DFT results

Crystal; Space group; Case; Theory; Remark; Result; experiment
InTi2; Cmcm; -; r2SCAN meta-GGA; -; "lattice constant a 3.134 Å; lattice constant b 14.55 Å; lattice constant c 4.839 Å; density 6.338 g/cm³; mean distance to the nearest neighbour 2.814 Å; shortest distance from In to its first shell of neighbours 2.875 Å"; -
CsO3RbSn2; R-3m; external pressure of 3 GPa; r2SCAN meta-GGA; -; change in volume -9.549 %; -
Al3Pd2Sc3Si; P-62m; -; DFT (PBEsol); -; volume 17.2 Å³/atom; -
Ca3YAu4Li4; Cm; -; DFT (PBEsol); -; volume 21.0 Å³/atom; -
Mg2PtSn; P4/mmm; -; DFT (PBEsol); -; bulk modulus 71 GPa; -
PtPdSi; F-43m; -; HSE06 hybrid DFT; -; "density of states within about 0.2 eV of the Fermi level 0.379 states/eV per atom; mean Fermi velocity 7.505 10⁵ m/s"; -
YGaO2S; P4mm; -; optB88-vdW; -; theoretical smallest direct gap 1.651 eV; -
Cd2KLi2O4Rb; Cm; -; DFT (PBEsol); -; "longitudinal speed of sound in a polycrystal 4.662 km/s; transverse speed of sound in a polycrystal 2.548 km/s; elastic Debye temperature 344.4 K"; -
N7Sc4Y3; R3m; -; r2SCAN meta-GGA; doubtful; static dielectric constant 64.4; -
tellurobismuthite (bismuth telluride); -; ε_[11-20] = +3%, uniaxial; rev-vdW-DF2; -; theoretical smallest direct gap 0.184 eV; unstrained Bi2Te3 (R-3m): smallest direct gap = 0.18 eV
Ba2In3Mg; Cm; -; HSE06 hybrid DFT; -; theoretical band gap 0.00 eV; -
InRuIrSn; Imm2; -; r2SCAN meta-GGA; -; volume 16.6 Å³/atom; -
As2Ga3In3P4; P3m1; -; PET-MAD-S 1.6+D3(BJ) (machine-learned potential); -; bulk modulus 69 GPa; -
α-platinum dioxide; P63mc; -; rev-vdW-DF2; doubtful; lattice thermal conductivity along the c axis at 300 K 3.334 W/(m K); -
BRu3Ta; Pm-3m; -; r²SCAN+rVV10; -; theoretical band gap 0.00 eV; -
CdLiO2Rb; C2/m; -; HSE06 hybrid DFT; -; theoretical smallest direct gap 2.687 eV; -
Ga3Rh2Ru; P4/mmm; -; r2SCAN meta-GGA; -; volume 13.5 Å³/atom; -
AsClS; P63mc; -; LDA (VWN); -; mean electron effective mass 0.47 m_e; -
NNb3; P-6m2; -; WC; -; "density of states within about 0.2 eV of the Fermi level 0.740 states/eV per atom; mean Fermi velocity 3.904 10⁵ m/s"; -
YNiB2; Amm2; -; OFR2; -; volume 13.5 Å³/atom; -
chalcopyrite Sb2SiZn; -; +1% biaxial (100) strain at constant perpendicular cell length; GLLB-SC; -; theoretical smallest direct gap 0.849 eV; -
Ga2S4Sb; I4/m; ε_biax = +0.8% in the (001) plane; HSE06 hybrid DFT; -; lowest optical phonon at the zone centre (negative if imaginary) -46.85 cm⁻¹; -
CdPb4STe4; R-3m; ε_[1-100] = +1%, uniaxial; DFT (PBEsol); -; volume 30.5 Å³/atom; -
Sc2ZnZr; P4/mmm; -; DFT (PBEsol); -; phonon-limited resistivity at 300 K 67.8 μΩ cm; -
Se2Te6TiZr3; P2/m; ε_biax = +1% in the (001) plane; r²SCAN+D3(BJ); without LO-TO splitting; highest zone-center phonon frequency 242 cm-1; -
BaN2Zr; I-42d; -; SOGGA; -; volume 18.7 Å³/atom; -
BaNO2Ta; P4mm; -; HSE06 hybrid DFT; doubtful: two programs disagree under PBEsol; theoretical smallest direct gap 2.765 eV; -
ZnSn; P-6m2; -; MS2; -; "density of states within about 0.2 eV of the Fermi level 0.395 states/eV per atom; mean Fermi velocity 14.38 10⁵ m/s"; -
GeSi2; Imma; uniaxial strain ∥ [010]: +1%, transverse dimensions constant; r2SCAN meta-GGA; -; "mean distance to the nearest neighbour 2.381 Å; shortest distance from Ge to its first shell of neighbours 2.414 Å; longest distance from Ge to its first shell of neighbours 2.438 Å"; -
MnB2 (manganese diboride); P63/mmc; -; HSE06 hybrid DFT; -; net magnetic moment 0.99 μB/atom; MnB2 (AlB2 type, P6/mmm): saturation moment per atom = 0.0833 μB (bulk magnetic measurements)
NbPSiW; Imm2; -; r2SCAN meta-GGA; -; theoretical band gap 0.00 eV; -
Mg3SeTe2; Immm; -; DFT (PBEsol); -; "transverse speed of sound in a polycrystal 2.751 km/s; elastic Debye temperature 314.9 K"; -